DFT results

| crystal | space group | case | theory | remark | result |
|---|---|---|---|---|---|
| BaF<sub>8</sub>Sr<sub>3</sub> | Pm-3m, cubic | F vacancy defect (v<sub>F</sub>) | HSE06 | - | E(+/0) - E<sub>VBM</sub> 7.02 eV; donor ionization energy (+/0) 1.60 eV; acceptor ionization energy (0/-) 8.27 eV; E<sub>CBM</sub> - E(0/-) 0.35 eV |
| zincite (OZn) | - | substitutional Ge impurity at the Zn site (Ge<sub>Zn</sub>) | r2SCAN with HSE06 band edges | further charges may be stable | E(2+/+) - E<sub>VBM</sub> 2.40 eV; E<sub>CBM</sub> - E(2+/+) 0.13 eV; donor ionization energy (+/0) 0.03 eV |
| I<sub>3</sub>Sc | R-3, rhombohedral | interstitial H atom (H<sub>i</sub>) | r2SCAN+rVV10 with HSE06 band edges | - | E(+/-) - E<sub>VBM</sub> 1.58 eV; E<sub>CBM</sub> - E(+/-) 1.46 eV |
| SrMg3SiN4 | I41/a | Mg vacancy, site 16f at 0.02 0.41 0.56 | r2SCAN with HSE06 band edges | - | E(-/2-) - E<sub>VBM</sub> 1.23 eV; E<sub>CBM</sub> - E(-/2-) 2.53 eV |
| o-N<sub>4</sub>Zr<sub>3</sub> | - | substitutional P impurity at the N site (P<sub>N</sub>), crystallographic site 4c, frac. coords. [0.36, 0.25, 0.48] | DD-RSH-CAM | - | E(2+/0) - E<sub>VBM</sub> 0.46 eV; E<sub>CBM</sub> - E(2+/0) 1.51 eV |
| Cd<sub>2</sub>HgSeTe<sub>2</sub> | Cmc2<sub>1</sub>, orthorhombic | substitutional Li impurity at the Hg site (Li<sub>Hg</sub>) | HSE06 | - | acceptor ionization energy (0/-) 0.03 eV; E<sub>CBM</sub> - E(0/-) 0.98 eV |
| orthorhombic Cu<sub>2</sub>S<sub>4</sub>SiZn | - | Si vacancy defect (v<sub>Si</sub>) | HSE06 | further charges may be stable | E(2+/0) - E<sub>VBM</sub> 0.58 eV; E<sub>CBM</sub> - E(2+/0) 2.09 eV; acceptor ionization energy (0/-) 0.66 eV; E<sub>CBM</sub> - E(0/-) 2.01 eV; E(-/2-) - E<sub>VBM</sub> 1.08 eV; E<sub>CBM</sub> - E(-/2-) 1.59 eV |
| Bi<sub>2</sub>Mg<sub>4</sub>O<sub>9</sub> | P-3c1, trigonal | substitutional Ni impurity at the Mg site (Ni<sub>Mg</sub>), 4d position, fractional coordinates 1/3, 2/3, 0.02 | HSE06 | - | E(2+/+) - E<sub>VBM</sub> 0.69 eV; E<sub>CBM</sub> - E(2+/+) 2.16 eV; E(+/0) - E<sub>VBM</sub> 1.18 eV; donor ionization energy (+/0) 1.67 eV |
| Ge<sub>2</sub>N<sub>6</sub>Sr<sub>5</sub> | C2/c, monoclinic | substitutional O impurity at the N site (O<sub>N</sub>), 8f (0.06, 0.46, 0.37) | HSE06 | - | E(+/0) - E<sub>VBM</sub> 2.51 eV; donor ionization energy (+/0) 0.00 eV |
| CMgN<sub>2</sub> | R-3m, rhombohedral | substitutional vanadium impurity at the Mg site | HSE06 | - | E(+/0) - E<sub>VBM</sub> 1.87 eV; donor ionization energy (+/0) 3.21 eV; E(0/3-) - E<sub>VBM</sub> 4.63 eV; E<sub>CBM</sub> - E(0/3-) 0.45 eV |
| Sr2P6O17 | P21 | interstitial H | r2SCAN with HSE06 band edges | - | E(+/-) - E<sub>VBM</sub> 3.96 eV; E<sub>CBM</sub> - E(+/-) 3.52 eV |
| orthorhombic GeN<sub>2</sub>Zn | - | substitutional O impurity at the N site (O<sub>N</sub>), crystallographic site 4a located at 0.1, 0.14, 0.39 | HSE06 | - | E(+/0) - E<sub>VBM</sub> 3.22 eV; donor ionization energy (+/0) 0.03 eV |
| Y2TeSe2 | Immm | interstitial Y | r2SCAN+rVV10 with HSE06 band edges | further charges may be stable | E(3+/2+) - E<sub>VBM</sub> 1.51 eV; E<sub>CBM</sub> - E(3+/2+) 0.63 eV; E(2+/+) - E<sub>VBM</sub> 1.92 eV; E<sub>CBM</sub> - E(2+/+) 0.22 eV |
| Mg3ZnO4 | P4/mmm | Al on Zn's site | HSE06 | - | E(+/0) - E<sub>VBM</sub> 4.49 eV; donor ionization energy (+/0) 0.03 eV |
| AlGa<sub>2</sub>Sb<sub>3</sub> | I-4m2, tetragonal | antisite Sb on the Ga sublattice (Sb<sub>Ga</sub>) | r2SCAN+rVV10 with HSE06 band edges | - | E(2+/+) - E<sub>VBM</sub> 0.33 eV; E<sub>CBM</sub> - E(2+/+) 0.85 eV; E(+/0) - E<sub>VBM</sub> 0.76 eV; donor ionization energy (+/0) 0.42 eV; acceptor ionization energy (0/-) 1.17 eV; E<sub>CBM</sub> - E(0/-) 0.01 eV |
| In<sub>2</sub>MoO<sub>10</sub>Te<sub>2</sub> | P2<sub>1</sub>/c, monoclinic | substitutional Sb impurity at the Te site (Sb<sub>Te</sub>), atomic position 4e: 0.19, 0.19, 0.47 | HSE06 | - | E(+/-) - E<sub>VBM</sub> 2.03 eV; E<sub>CBM</sub> - E(+/-) 1.89 eV |